DFT results

crystal  system  functional  remark  result
TiSi2 on AlN(10-10)  -  r²SCAN  -  γ$_{int}$ 1.89 J m⁻²
NbIr/β-Ga$_{2}$O$_{3}$($\bar{2}$01) Schottky junction  -  r²SCAN  -  γ$_{int}$ 0.87 J m⁻²
LaSe on c-BN(110)  -  r2SCAN with HSE06 band edges  this method failed its lab check  barrier height Φ$_{Bn}$ 2.08 eV; barrier height Φ$_{Bp}$ 3.70 eV
TiRu/AlAs(110) Schottky junction  -  r2SCAN with HSE06 band edges  this method failed its lab check  barrier height Φ$_{Bn}$ 0.89 eV; barrier height Φ$_{Bp}$ 1.10 eV
GaSb/ZnMgTe (Zn content 93.75%) heterostructure, coherently strained to (110)-oriented GaSb  -  HSE06+SOC  this method failed a lab check: barrier for electrons  ΔE$_{c}$ (second layer relative to the first layer) 0.548 eV
Ru(0001) on SrMoO4(001) (scheelite structure)  -  r2SCAN+rVV10  -  interfacial separation 1.86 Å
AlGaSb (Al content 93.75%)/InGaSb (In content 18.75%) heterostructure, coherently strained to (001)-oriented Al$_{0.9375}$Ga$_{0.0625}$Sb  -  HSE06+SOC  -  ΔE$_{c}$ (second layer relative to the first layer) -0.639 eV; ΔE$_{v}$ (first layer relative to the second layer) -0.473 eV; computed energy gap of the first layer 1.503 eV; computed energy gap of the second layer 0.392 eV
Ru$_{2}$Si/CdTe(110) Schottky junction  -  r²SCAN  -  γ$_{int}$ 1.24 J m⁻²
Pm-3n Nb3Ge(111) on Fm-3m Ir(111)  -  r2SCAN+rVV10  -  ideal work of separation (W$_{sep}$) 4.80 J m⁻²; smallest cross-interface atomic separation 2.55 Å; contact potential difference Φ(film) − Φ(substrate) -1.96 eV
Cu(111)/Na$_{2}$O(110) (antifluorite structure) stack  -  r2SCAN+rVV10  -  interfacial separation 2.38 Å
Ti$_{2}$Pd$_{3}$/SiGe(110) Schottky junction  -  r2SCAN with HSE06 band edges  this method failed its lab check  barrier height Φ$_{Bn}$ 0.69 eV; barrier height Φ$_{Bp}$ 0.34 eV
RhSi(110) (P2$_{1}$3)/PtAs$_{2}$(110) (Pa$\bar{3}$) stack  -  r2SCAN+rVV10  this method failed a lab check: work of separation  ideal work of separation (W$_{sep}$) 2.21 J m⁻²
NbB2 on AlAs(001)  -  r2SCAN with HSE06 band edges  this method failed a lab check: a barrier's change between two contacts on one III–V crystal; this method failed a lab check: a barrier's change between two nitrides or other such compounds on Si or Ge  barrier height Φ$_{Bn}$ 0.84 eV; barrier height Φ$_{Bp}$ 1.15 eV
AlGaN (Al content 18.75%)/GaN heterostructure, coherently strained to (0001)-oriented GaN  -  HSE06+SOC  -  ΔE$_{c}$ (second layer relative to the first layer) -0.211 eV; computed energy gap of the first layer 3.572 eV; computed energy gap of the second layer 3.223 eV
Ni(111)/Li$_{3}$PO$_{4}$(110) (lithiophosphate structure) stack  -  r2SCAN+rVV10  -  interfacial separation 2.36 Å
Ag(111) on Nb2O5(111) (B-type pentoxide structure)  -  r2SCAN+rVV10 with HSE06 band edges  -  barrier height Φ$_{Bn}$ 0.58 eV
P4/mmm BaNb4O6(001) on P-4m2 AlGaAs2(100) [zincblende (110)]  -  r2SCAN+rVV10 with HSE06 band edges  this method failed a lab check: a barrier's change between two metals on one substrate  barrier height Φ$_{Bn}$ 1.14 eV; barrier height Φ$_{Bp}$ 0.61 eV
V$_{2}$AlC(0001) (P6$_{3}$/mmc)/FeSe$_{2}$(001) (Pnnm) stack  -  r2SCAN+rVV10  -  smallest cross-interface atomic separation 2.28 Å; interfacial dipole 0.28 eV
Pb(111)/PbF$_{2}$(111) (fluorite structure) stack  -  r2SCAN+rVV10  -  interfacial separation 2.82 Å
LaOF(001) (P4/nmm)/Al(100) (Fm$\bar{3}$m) stack  -  r2SCAN+rVV10  this method missed its lab check  film material's bulk k-value (static, out-of-plane) 10.7; bulk ε$_{∞}$,zz of the film material (z along the film normal) 3.15
ML GaSe/Td-WTe$_{2}$  -  r2SCAN+rVV10 with HSE06 band edges  this method failed a lab check: a barrier's change between two contacts, against spectra  barrier height Φ$_{Bn}$ 1.11 eV; barrier height Φ$_{Bp}$ 1.878 eV
arsenic replacing silicon at the interface between type-A CoSi$_{2}$(111) and Si(111)  1.95×10¹⁴/cm²  r²SCAN  the contact is strongly strained; an idealized interface; this method failed its lab check  E(Si site, bulk CoSi$_{2}$) − E(main interface site) 0.51 eV
ZrO$_{2}$(111) (Fm$\bar{3}$m)/LaBr$_{3}$(10$\bar{1}$0) (P6$_{3}$/m) stack  -  r2SCAN+rVV10  -  ideal work of separation (W$_{sep}$) 0.19 J m⁻²; smallest cross-interface atomic separation 2.96 Å; interfacial dipole 0.50 eV
NiO(100) (Fm$\bar{3}$m)/GeTe(11$\bar{2}$0) (R3m) heterojunction  -  r2SCAN+rVV10 with HSE06 band edges  -  ΔE$_{v}$ (film relative to the substrate) -1.19 eV; ΔE$_{c}$ (film relative to the substrate) 2.74 eV